Calculated properties

Ag2Nb3S6Te (Amm2), +1.5% biaxial strain parallel to (001) by DFT (PBEsol) → density of electronic states g(E) within roughly 0.4 eV on either side of the Fermi level 0.382 states/eV per atom, E_strain 5.161 meV per atom, mean in-plane stress σ_∥ (positive = tensile) 3.043 GPa
GeBi2Ga2Te7 (P-3m1) by rev-vdW-DF2 → mass per unit volume 7.000 g/cc, average nearest-neighbour interatomic distance 2.954 Å, length of lattice vector a 4.231 Å, c-axis lattice parameter 23.31 Å, average distance from the Ga site to its 6 nearest neighbors 2.943 Å